| Crystal | Case | Functional | Remark | Result |
|---|---|---|---|---|
| amorphous HfO2 with 6.7 OH/nm² | reaction InCp → In* + C5H5* (InCp = (cyclopentadienyl)indium), lateral cell area: 1.19 nm² | r2SCAN+rVV10 | this method missed its lab check on barriers; one patch of a glass that a learned potential made | surface reaction barrier starting from the adsorbed state 0.66 eV; transition-state energy referenced to the reactants at infinite separation -0.20 eV |
| clean TiN(100) | reaction [C7H8N]* + Ru(tmm)(CO)3 → [C7H8N]Ru(tmm)(CO)2* + CO (Ru(tmm)(CO)3 = tricarbonyl(trimethylenemethane)ruthenium) at a full inhibitor layer of p-toluidine (bound by toluidine → C7H8N* + ½ H2; 5.6 per nm²), less one molecule per cell,, lateral cell area: 1.78 nm² | rev-vdW-DF2//r2SCAN+rVV10 | not checked against measurements; from a constrained structure, not a true saddle; its electronic state is in doubt | surface reaction barrier starting from the adsorbed state 9.34 eV |